First-principles data

crystal  symmetry  theory  result
Sc3Rh2Pt  P4/mmm  r²SCAN  shear modulus μ 24.1 GPa; Young's modulus 68.7 GPa; Poisson ratio (ν) 0.42; ρ_calc 8.75 g/cm^3; bulk modulus of elasticity 148 GPa; universal anisotropy factor A_U 27
CaLaZn4  F-43m, #216  r²SCAN  imaginary part of the dielectric constant due to interband transitions at 3 eV 6.6; imaginary part of the dielectric constant due to interband transitions at 5 eV 7.3
Sr2CaTeO6  R-3, #148  r²SCAN  heat of formation -2.61 eV per atom
Sc2PdAg  P4/mmm  r²SCAN  wavelength of the dip in reflectivity 470 nm; dip reflectance 24 %